DFT results

amorphous (HfO$_{2}$)$_{0.56}$(TiO$_{2}$)$_{0.24}$(SrO)$_{0.2}$ was studied in r2SCAN (remark: a learned potential made the glass), where its static dielectric constant ε$_{0}$ equals 18.5.

a-Si₀.₆₉La₀.₁₂Ca₀.₁Li₀.₀₉O₁.₇₀₅ was studied in r2SCAN (remark: a learned potential made the glass), where its static dielectric constant ε$_{0}$ equals 7.07.

Within r2SCAN, amorphous (Ta$_{2}$O$_{5}$)$_{0.382}$(BaO)$_{0.279}$(TiO$_{2}$)$_{0.25}$(Nb$_{2}$O$_{5}$)$_{0.088}$ (remark: a learned potential made the glass) is found to have a static dielectric constant ε$_{0}$ of 20.6.

amorphous As40Ge10Se50 was studied in r2SCAN (remark: a learned potential made the glass), where its static dielectric constant ε$_{0}$ equals 10.4.

amorphous (ZnO)$_{0.761}$(In$_{2}$O$_{3}$)$_{0.136}$(SnO$_{2}$)$_{0.102}$ was studied in r2SCAN (remark: a learned potential made the glass), where its static dielectric constant ε$_{0}$ equals 16.0.

Within r2SCAN, amorphous (SiO$_{2}$)$_{0.54}$(B$_{2}$O$_{3}$)$_{0.255}$(Al$_{2}$O$_{3}$)$_{0.204}$ (remark: a learned potential made the glass) is found to have a static dielectric constant ε$_{0}$ of 4.37.

Within r2SCAN, amorphous (Al$_{2}$O$_{3}$)$_{0.389}$(ZrO$_{2}$)$_{0.347}$(HfO$_{2}$)$_{0.264}$ (remark: a learned potential made the glass) is found to have a static dielectric constant ε$_{0}$ of 13.2.

Within r2SCAN, amorphous (HfO$_{2}$)$_{0.576}$(SrO)$_{0.377}$(Y$_{2}$O$_{3}$)$_{0.047}$ (remark: a learned potential made the glass) is found to have a static dielectric constant ε$_{0}$ of 15.3.